{"formula": "rhombohedral WS2", "xc": "r2SCAN+rVV10", "energy of the nonpolar reference structure relative to the polar phase [meV/atom]": 312}
{"formula": "SrGaGeH", "sg": "P3m1", "xc": "r2SCAN", "energy of the nonpolar reference structure relative to the polar phase [meV/atom]": 78.4}
{"formula": "Sr2ScInTe5", "sg": "Cmc21", "xc": "r2SCAN+rVV10", "energy of the nonpolar reference structure relative to the polar phase [meV/atom]": 132}
{"formula": "Ba2MgSnS5", "sg": "Cmc21", "xc": "r2SCAN+rVV10", "energy of the nonpolar reference structure relative to the polar phase [meV/atom]": 103}
{"formula": "Ni2Mo3O8", "sg": "P63mc", "xc": "r2SCAN+U", "energy of the nonpolar reference structure relative to the polar phase [meV/atom]": 258}
{"formula": "Ba2LaInSe5", "sg": "Cmc21", "xc": "r2SCAN+rVV10", "energy of the nonpolar reference structure relative to the polar phase [meV/atom]": 140}
{"formula": "ordered Hg0.5Zn0.5Se", "sg": "Pna21", "xc": "r2SCAN+rVV10", "energy of the nonpolar reference structure relative to the polar phase [meV/atom]": 163}
{"formula": "Cu2CdSiSe4", "sg": "Pmn21", "xc": "r2SCAN", "energy of the nonpolar reference structure relative to the polar phase [meV/atom]": 240}
{"formula": "Sr3As4", "sg": "Fdd2", "xc": "r2SCAN+rVV10", "energy of the nonpolar reference structure relative to the polar phase [meV/atom]": 156}
{"formula": "γ-LiIO3", "xc": "r2SCAN", "energy of the nonpolar reference structure relative to the polar phase [meV/atom]": 425}
{"formula": "Zn2Ni3O8", "sg": "P63mc", "xc": "r2SCAN+U", "energy of the nonpolar reference structure relative to the polar phase [meV/atom]": 504}
{"formula": "SrO3", "sg": "Aea2", "xc": "r2SCAN", "energy of the nonpolar reference structure relative to the polar phase [meV/atom]": 766}